ordered Hg0.5Zn0.5S0.5Se0.5 (space group P3m1, No. 156), neutral sulfur-on-selenium antisite (next to 4 Zn), 32-site supercell, all Δμ = 0 relative to the elemental phases | PET-MAD-S 1.6+D3(BJ) (machine-learned potential) | formation energy -0.28 eV
ordered Sn0.25Ge0.75 (space group Fmm2, No. 42), neutral vacant germanium site (next to 3 Ge and 1 Sn), 32-atom simulation cell, Sn-rich chemical potentials | MACE-MPA-0 (machine-learned potential) (remark: doubtful: a label or description may not fit the structure that was computed) | formation energy 1.12 eV
PdPtGeSi (space group Pm, No. 6), neutral vacant silicon site (next to 2 Pd and 4 Pt), 32-site supercell, all Δμ = 0 relative to the elemental phases | PET-OMAD-S (machine-learned potential) | formation energy 1.62 eV
BaHfAl4 (space group R3m), neutral Ba interstitial, under +1% of biaxial strain in the (111) plane, 24-atom cell, from the pure elements | DFT-PBEsol (remark: doubtful: it includes the strain energy of another functional's geometry) | formation energy 4.48 eV
CdNaP (space group P63mc, No. 186), neutral phosphorus self-interstitial, 24-site supercell, all Δμ = 0 relative to the elemental phases | PBEsol+D3(BJ) (remark: doubtful: it includes the strain energy of another functional's geometry) | formation energy 0.79 eV
TiNiSi2 (space group P4/mmm), neutral Si vacancy, 32-atom cell, from the pure elements | PET-OMat-S (machine-learned potential) | formation energy 0.70 eV
ordered Hf0.25Zr0.5Ti0.25N (space group R3m, No. 160), neutral vacant titanium site, 32-site supercell, all Δμ = 0 relative to the elemental phases | DFT-r2SCAN | formation energy 2.79 eV
CdPbSeTe (space group R3m, No. 160), neutral vacant lead site, 28-atom supercell, +3% in-plane biaxial strain, (0001)-oriented in the ordered crystal's frame, pure-element reservoirs | PET-OMat-S (machine-learned potential) | formation energy 1.56 eV
ordered Hf0.75Zr0.25O2 (space group Amm2, No. 38), neutral vacant hafnium site (site 2 of 2), 24-site supercell, all Δμ = 0 relative to the elemental phases | DFT-PBE | formation energy 16.81 eV
Sn2KAsBr2 (space group P-6m2, No. 187), neutral vacant bromine site, 24-site supercell, all Δμ = 0 relative to the elemental phases | DFT-PBEsol (remark: doubtful) | formation energy 2.27 eV
AlAs (space group Pa-3), neutral As-on-Al antisite, 32-atom cell, Al-rich | DFT-PBE (remark: doubtful: it includes the strain energy of another functional's geometry) | formation energy 2.07 eV
TiO2 (space group Pnma, No. 62), neutral vacant oxygen site (3-fold site), 24-atom simulation cell, O-rich chemical potentials | DFT-PBE | formation energy 5.05 eV
ZnGePAs (space group R3m, No. 160), neutral vacant phosphorus site, 28-site supercell, all Δμ = 0 relative to the elemental phases | DFT-PBE | formation energy 1.11 eV
L11 CuNi, neutral vacant copper site, 32-atom simulation cell, Cu-rich chemical potentials | SevenNet-0 (machine-learned potential) | formation energy 0.78 eV
BiSb3Te6 (space group Cm, No. 8), neutral vacant tellurium site (site 4 of 6), 30-site supercell, all Δμ = 0 relative to the elemental phases | PBE+D3(BJ) | formation energy 1.59 eV
D03 Fe3Si, neutral iron-on-silicon antisite, 32-atom simulation cell, Fe-rich chemical potentials | DFT (LDA) | formation energy 0.15 eV
ordered Mg0.375Zn0.625O (space group Cm, No. 8), neutral magnesium-on-zinc antisite (site 1 of 4), 32-site supercell, all Δμ = 0 relative to the elemental phases | DFT-r2SCAN | formation energy -2.45 eV
PbSe (space group I4/mmm, No. 139), neutral lithium interstitial defect, 32-atom supercell at +1% equibiaxial strain parallel to (001), Se-rich growth conditions | SCAN (remark: doubtful: it includes the strain energy of another functional's geometry) | formation energy -0.50 eV
NbTaO5 (space group Pm, No. 6), neutral tantalum self-interstitial, 28-site supercell, all Δμ = 0 relative to the elemental phases | MACE-MPA-0+D3(BJ) (machine-learned potential) (remark: doubtful) | formation energy 1.16 eV
Ta2LuLaO8 (space group C2, No. 5), neutral tantalum self-interstitial, 24-site supercell, all Δμ = 0 relative to the elemental phases | DFT-PBEsol | formation energy 4.55 eV
ZrWAlC (space group P-6m2), neutral C vacancy, 32-atom cell, from the pure elements | PW91 (remark: doubtful: it includes the strain energy of another functional's geometry) | formation energy 2.04 eV
Sn2Ag3Au3 (space group Amm2, No. 38), neutral vacant gold site (site 1 of 2), 32-site supercell, all Δμ = 0 relative to the elemental phases | r²SCAN+rVV10+SOC (remark: doubtful: it includes the strain energy of another functional's geometry) | formation energy 0.48 eV
NiAl7 (space group P-1), neutral Al vacancy (next to 11 Al and 1 Ni), 32-atom cell, Al-rich | DFT-PBEsol | formation energy 0.61 eV
ordered GeS0.25Se0.5Te0.25 (space group Pm, No. 6), neutral vacant tellurium site, 32-site supercell, all Δμ = 0 relative to the elemental phases | rev-vdW-DF2 | formation energy 1.60 eV